Computed values

Q: What does HSE give for the Mg$_{\mathrm{Al}}$–Vac$_{\mathrm{Al}}$ pair in theta-Al$_{2}$O$_{3}$ (charge -1, spin 3/2, on the Al site with 4 O at a mean 1.77 Å and the Al site with 6 O at a mean 1.93 Å, about Cs symmetry, nucleus: O with 3 Al at 1.93 to 1.97 Å, 8.94 Å from the atom with the most spin) (remark: the ground state is unsure)?
A: The net p spin on the atom (in its PAW sphere) is 0.671 electrons.